{"formula": "trigonal Pt₂Al₃(0001) surface", "sg": "P3̄m1", "case": "Al termination above Pt", "xc": "r²SCAN", "surface formation energy [J m⁻²]": 1.62}
{"formula": "RbVO(PO4)", "sg": "P212121", "case": "(010) surface, ending in O over P, 2 O and O", "xc": "r²SCAN+U", "surface formation energy [J m⁻²]": 0.62}
{"formula": "La2MoO5", "sg": "I4/m", "case": "(101) surface, ending in O over La", "xc": "r²SCAN+U", "surface formation energy [J m⁻²]": 0.79}
{"formula": "tetragonal MgAl₂(103) surface", "sg": "I4₁/amd", "case": "MgAl₂ termination above MgAl₂, pattern: 1 of 2 that end so", "xc": "r²SCAN", "surface formation energy [J m⁻²]": 0.97}
{"formula": "tetragonal Ni₄Ir₃(101) surface", "sg": "I4/mmm", "case": "Ni termination above Ir, Ni, Ir, Ni and Ir", "xc": "r²SCAN", "surface formation energy [J m⁻²]": 2.53}
{"formula": "cubic RhSbS(100) surface", "sg": "P2₁3", "case": "SbS termination above Rh", "xc": "r²SCAN", "surface formation energy [J m⁻²]": 1.05}
{"formula": "permingeatite (Cu₃SbSe₄)", "case": "(001) face, half a plane of Cu termination above 2 Se", "xc": "r²SCAN", "surface formation energy [J m⁻²]": 0.37}
{"formula": "orthorhombic Tm₃Os(001) surface", "sg": "Pnma", "case": "Os termination above Tm", "xc": "r²SCAN", "surface formation energy [J m⁻²]": 1.49}
{"formula": "monoclinic Sb₂AsS₂(100) surface", "sg": "C2/m", "case": "Sb termination above S and AsS", "xc": "r²SCAN+rVV10", "surface formation energy [J m⁻²]": 0.47}
{"formula": "monoclinic CaNbF₆(100) surface", "sg": "C2/m", "case": "F termination above CaNbF₄", "xc": "r²SCAN", "surface formation energy [J m⁻²]": 0.26}
{"formula": "cubic ZrOS (zirconium oxysulfide)", "sg": "P2₁3", "case": "(210) face, O termination above O and S", "xc": "r²SCAN", "surface formation energy [J m⁻²]": 1.09}
{"formula": "monoclinic Sn₅Te₆(101̄) surface", "sg": "C2/m", "case": "Sn₅Te₆ termination above Sn₅Te₆", "xc": "r²SCAN+rVV10", "surface formation energy [J m⁻²]": 0.31}
{"formula": "cubic niobium monocarbide(110) surface", "case": "NbC termination above NbC", "xc": "r²SCAN", "surface formation energy [J m⁻²]": 3.17, "experiment": "NbC (Fm-3m): mean surface energy 2.35 J/m²"}
{"formula": "CaCuP", "sg": "P63/mmc", "case": "(0001) surface, ending in half a plane of Ca over CuP", "xc": "r²SCAN", "surface formation energy [J m⁻²]": 1.23}
{"formula": "monoclinic AuCrTe₄(001) surface", "sg": "P2/m", "case": "half a plane of Te termination above half a plane of Au, half a plane of Te and Te", "xc": "r²SCAN+rVV10", "surface formation energy [J m⁻²]": 0.68}
{"formula": "Ba3MgTa2O9", "sg": "P-3m1", "case": "(01-12) surface, ending in half a plane of O over BaTaO", "xc": "r²SCAN", "surface formation energy [J m⁻²]": 1.02}
{"formula": "triclinic CuSnF₆(101̄) surface", "sg": "P1̄", "case": "half a plane of F termination above 2 F and CuSn", "xc": "r²SCAN", "surface formation energy [J m⁻²]": 0.34}
{"formula": "monoclinic Ca₂Zr₃O₈(100) surface", "sg": "C2/m", "case": "Ca termination above 2 O", "xc": "r²SCAN", "surface formation energy [J m⁻²]": 0.80}
{"formula": "orthorhombic ScZr₂(110) surface", "sg": "Cmcm", "case": "ScZr termination above 2 Zr", "xc": "r²SCAN", "surface formation energy [J m⁻²]": 1.52}
{"formula": "cubic Sr₂CoTaO₆(110) surface", "sg": "Fm3̄m", "case": "half a plane of O termination above Sr₂CoTaO₂", "xc": "r²SCAN+U", "surface formation energy [J m⁻²]": 1.80}
{"formula": "cubic V₃Co₂₀B₆(100) surface", "sg": "Fm3̄m", "case": "half a plane of V termination above B", "xc": "r²SCAN", "surface formation energy [J m⁻²]": 2.95}
{"formula": "tetragonal LaCu₂Si₂(101) surface", "sg": "I4/mmm", "case": "half a plane of La termination above Cu", "xc": "r²SCAN", "surface formation energy [J m⁻²]": 1.50}
{"formula": "triclinic Ni₉O₁₀(11̄0) surface", "sg": "P1̄", "case": "O termination above Ni, O, Ni and O", "xc": "r²SCAN+U", "surface formation energy [J m⁻²]": 1.33}
{"formula": "orthorhombic Rh₂O₃ (rhodium sesquioxide)", "sg": "Pbcn", "case": "(100) face, O termination above Rh", "xc": "r²SCAN", "surface formation energy [J m⁻²]": 1.57}